{"compound": "λ-Ta2O5", "space_group": "Pbam", "lab value": "Ta2O5 (phase not stated): static permittivity 27 (293 K)", "method": "r2SCAN+rVV10", "static dielectric constant ε0": 51.1}
{"compound": "KF", "space_group": "Fm-3m", "method": "DD-r2SCANH", "DD-r2SCANH minimum direct gap minus fundamental gap [eV]": 0.00}